Calculated properties

| crystal | case | functional | remark | out-of-plane polar cation–anion displacement in cation layer 7 [Å] | out-of-plane polar cation–anion displacement in cation layer 8 [Å] |
|---|---|---|---|---|---|
| a shorted capacitor of wurtzite ZnO (0001) between N-ended ZrN(111) electrodes | 8 cation planes thick, rock-salt ZrN strained to fit the film, abrupt single-domain model, planes counted from the interface that the polarization points away from | r2SCAN+rVV10 | not checked against measurements | 0.59 | 0.62 |
| TiN/Al0.67Sc0.33N/TiN stack in short circuit ((0001)-oriented wurtzite film, Ti-terminated (111) electrodes) | 8 cation planes thick, ordered alloy with zigzag chains of the rarer cation, rock-salt TiN strained to fit the film, single domain, with 1/3 F added for each outermost cation at its top interface, polarized toward the top interface, planes counted from the interface that the polarization points away from | r2SCAN+rVV10 | not checked against measurements; the electrode is strained by up to 5.6% | 0.51 | 0.54 |
| shorted MIM capacitor with a wurtzite Al0.67Sc0.33N(0001) dielectric and Ir(111) electrodes | 8 cation planes thick, ordered alloy with zigzag chains of the rarer cation, fcc Ir strained to fit the film, abrupt single-domain model, polarized from bottom to top, with one N moved from the film's outermost layer into the electrode at the top interface, one per 55 Å², neutral cell, planes counted from the interface that the polarization points away from | r2SCAN+rVV10 | not checked against measurements | 0.49 | 0.65 |